Calculated properties

crystal & symmetry & system & method & remark & result \\
\hline
Ir(111) + 1.3 Cl/nm² (adsorbed on the bare surface) & - & reaction Cl(g) → Cl(surface), surface area of 0.76 nm² per cell & r²SCAN+rVV10 & this method missed its lab check & mean reaction energy (from zero up to this coverage) -3.38 eV \\
fcc Rh(111) capped by fcc Ir(111) & - & the lowest in energy of 3 small samples, listed from the bottom up, strained by up to 0.6%, close-packed rows parallel, with about 50% of the atoms exchanged at random between the two interfacial planes & DFT (r2SCAN) & the mixing is imposed, and needn't be stable & shortest Rh-Ir distance (between the lower Rh and the upper Ir) 2.68 Å \\
gaseous Co(NMe2)2 & - & name: bis(dimethylamido)cobalt & binary-encounter-Bethe (BEB) theory on Hartree-Fock orbitals with an ωB97M-V threshold & not checked against measurements; its ionization threshold is unsure; Hartree-Fock's electronic state may differ from DFT's & peak total electron-impact ionization cross section 18.6 Å²; electron energy at the peak of the ionization cross section 79 eV \\
cubic In$_{2}$O$_{3}$ & - & indium vacancies, indium site of S$_{6}$ point symmetry, charge q = -3, scattering from mobile carriers omitted, [defect] = 1 × 10²⁶ m⁻³ & HSE06 (partly with r²SCAN force constants) + T-matrix and Boltzmann transport & the same calculation in r2SCAN missed its lab check on dopants that give free carriers; the defect's scattering is probably a little low; a lower structure may have been missed; this charge state may not be the stable one & lattice thermal conductivity at 200 K 13.1 W/(m K); lattice thermal conductivity at 400 K 7.21 W/(m K); lattice thermal conductivity at 600 K 5.25 W/(m K) \\
reaction 2 Rh(C2H4)2Cp(g) + 9 AlH3(N(CH3)3)(g) → Rh2Al9(s) + 2 CpH(g) + 9 N(CH3)3(g) + 4 C2H4(g) + 25/2 H2(g) & - & - & optB88-vdW//rev-vdW-DF2 & this method missed its lab check, putting depositions too far uphill & electronic reaction energy -3.23 eV; reaction free energy with each gas at 1 bar (200 °C) -13.75 eV; reaction free energy with each gas at 1 bar (300 °C) -15.81 eV; reaction free energy with each gas at 1 bar (400 °C) -17.87 eV \\
amorphous Ga$_{2}$O$_{3}$ & - & O atom (bonded to 3 Ga; 2.46 Å from the defect) at an O vacancy holding one H (charge -1; as H on metal; the missing O was bonded to 4 Ga; nearest metals Ga at 1.9 Å, Ga at 2.1 Å, Ga at 2.2 Å, Ga at 2.3 Å and Ga at 3.2 Å) & HSE06 on r²SCAN geometries & such values missed their lab check; a learned potential made the glass; metals trap two of the electrons, and in HSE06 such forms are almost never as stable as charge +1 & quadrupole coupling C_Q of ¹⁷O 6.27 MHz \\
surface-hydroxylated m-HfO$_{2}$($\bar{1}$11) (2.3 OH_t and 2.3 OH_br per nm²) & - & O atom (in HHfI2O; bonded to H and Hf, and to Hf of the surface) of the adsorbed product of the step O-HfI3* + H2O → O-HfI2(OH)* + HI (earlier: HfI4 binds at O-H and loses I as HI), adsorbed at a surface density of 0.76 × 10¹⁴ per cm² & PBEsol ΔSCF on r²SCAN+rVV10 geometries & not checked against measurements; the product may have lower forms & core-level O 1s binding-energy shift (relative to O bonded to 2 H in gaseous H2O) -3.00 eV \\
Al & Fm-3m & In on Al's site next to a vacancy of Al, in the lowest form on its migration path & DFT (PBEsol) & this method missed its lab check & lowest principal value of the elastic dipole (positive if it expands the crystal) 0.7 eV; middle principal value of the elastic dipole (positive if it expands the crystal) 2.5 eV; highest principal value of the elastic dipole (positive if it expands the crystal) 2.6 eV \\